## SnSSe, 2D sheet, in the PtSSe lattice
HSE06 hybrid DFT results
remark: doubtful
ionization energy: 6.5 eV

## ordered Sn0.5Ge0.5S2, 2D sheet, +2% in-plane uniaxial strain perpendicular to the shortest lattice vector, other dimensions fixed
HSEsol results
ionization energy: 7.2 eV

## ScBCO, 2D sheet
DFT (PBEsol) results
remark: doubtful
ionization energy: 4.7 eV

## W2MoS5Se, 2D sheet
DFT-LDA results
remark: doubtful
ionization energy: 5.8 eV

## tungsten ditelluride, 2D sheet, both in-plane lattice constants changed by -0.8%
DFT (PBEsol) results
ionization energy: 4.7 eV

## NaBiCl4, sheet, +1% biaxial strain in its plane
HSE06@PBE results
ionization energy: 8.1 eV

## BiSbSe3, 2D sheet, -2% uniaxial strain along the shortest lattice vector
DFT-LDA results
remark: doubtful
ionization energy: 5.9 eV

## tin disulfide, 2D sheet, +2% uniaxial strain along the shortest lattice vector
r2SCAN+D3(BJ) results
ionization energy: 7.1 eV

## aluminum nitride, 2D sheet
PBE0@PBE results
ionization energy: 6.6 eV

## LiCuBr2, 2D sheet, uniaxial strain εyy = +1%, y in-plane and ⊥ shortest lattice vector
DFT (PBE) results
remark: doubtful: the reference from which the result counts may be unsound
ionization energy: 5.5 eV

## ZrSnN2Cl2, 2D sheet, both in-plane lattice constants changed by -2%
HSE06@PBE results
ionization energy: 7.7 eV

## germanium disulfide, 2D sheet
WC results
ionization energy: 5.5 eV